DFT results

- SrAu<sub>4</sub>Sb [F-43m]: PBEsol (remark: without LO-TO splitting) top zone-centre optical mode 185 1/cm
- Cu<sub>2</sub>Bi<sub>2</sub>O<sub>2</sub>SSe [P4mm], ε_[001] = +2.4%, uniaxial: rVV10 lowest zone-centre optic mode frequency (negative when imaginary) 38.93 1/cm